Task: estimate the r2SCAN+rVV10 result for La$_{6}$Bi$_{3}$Sb$_{2}$Te [C2/m, no. 12].
Answer: band center ε_5s − E$_{F}$ of occupied Te states -11.96 eV, 5p-projected electron count per Te site in the occupied bands 4.5 and band center ε_5p − E$_{F}$ of occupied Te states -3.72 eV